{"formula": "R-3m KBiS2(11-20) on P63mc MgTe(10-10)", "xc": "r²SCAN+rVV10 with HSE06 band edges", "remark": "this method missed its lab check", "Ec(KBiS2) - Ec(MgTe) [eV]": -1.83}
{"formula": "magnesium zinc telluride (Mg2ZnTe3)", "sg": "Cc", "xc": "r²SCAN+rVV10", "square root of the a-axis mean-square displacement of Te at 298 K [angstrom]": 0.121, "rms displacement of Te along the b axis at 298 K [angstrom]": 0.120, "rms displacement of Te along c at 298 K [angstrom]": 0.122}
{"formula": "6H-perovskite Ba3NiIr2O9", "xc": "r2SCAN", "T_Curie [K]": 166, "spin-wave stiffness [meV Å²]": 103, "exchange stiffness [pJ/m]": 1.2}
{"formula": "Ga2TeSeS", "sg": "Cc", "xc": "r²SCAN+rVV10", "rms atomic displacement of gallium per Cartesian direction at 298 K [angstrom]": 0.110, "rms atomic displacement of selenium per Cartesian direction at 298 K [angstrom]": 0.136, "rms atomic displacement of sulfur per Cartesian direction at 298 K [angstrom]": 0.107}
{"formula": "nickel cobalt chromium sulfide (NiCo3Cr8S16)", "sg": "Pmm2", "xc": "r2SCAN", "heat of formation [eV/atom]": -0.9}
{"formula": "cesium iridium hydride (Cs3Ir2H9)", "sg": "P6_3/mmc", "xc": "r2SCAN", "principal EFG component Vzz at the Ir site [×10²¹ V/m²]": -20.9, "iridium electric field gradient (EFG) asymmetry parameter": 0.00, "modulus of the iridium nuclear quadrupole coupling e²Qq/h [MHz]": 412, "highest Ir NQR frequency [MHz]": 206}
{"formula": "Y6Au2Se3S", "sg": "C2/m", "case": "197Au Mössbauer spectrum", "xc": "r2SCAN", "Mössbauer quadrupole splitting of gold [mm/s]": -2.93, "principal EFG component Vzz at the Au site [×10²¹ V/m²]": -25.8, "gold electric field gradient (EFG) asymmetry parameter": 0.66}
{"formula": "Mg2SiO4", "sg": "Cmc21", "case": "F on O's site, site 4a at 0 0.45 0.98, in the growth that favours it most", "xc": "r²SCAN with HSE06 band edges", "formation energy with the Fermi level at midgap [eV]": 0.40}